Calculated properties

- clean (100)-oriented TiN surface, reaction [C4H7O]* + Mo(cht)(CO)3 → [C4H7O]Mo(cht)(CO)2* + CO (Mo(cht)(CO)3 = tricarbonyl(cycloheptatriene)molybdenum) at a full inhibitor layer of butanal (bound by butanal → C4H7O* + ½ H2; 5.6 per nm²), 1.78 nm² periodic slab, gas held at 10 Pa: transition-state theory on r2SCAN+rVV10 (remark: not checked against measurements; a spectator ligand has slipped on or left its metal; with estimated vibrations) log10(k_rev/s⁻¹) at 250 °C 8.1, log10 of the reactive uptake coefficient at 250 °C -30.4